We ran RPBE//rev-vdW-DF2 on Ru–ligand bond scission in Ru(CH3C(O)CHC(CH2)O)(acac)* yielding Ru(acac)* + CH3C(O)CHC(CH2)O* on Ru(0001) (acac: acetylacetonate) (remark: the barrier may be too low, as DFT didn't follow the whole path; DFT didn't follow the whole path; an earlier saddle may be higher) and found that its activation energy from the adsorbed reactant is 1.04 eV.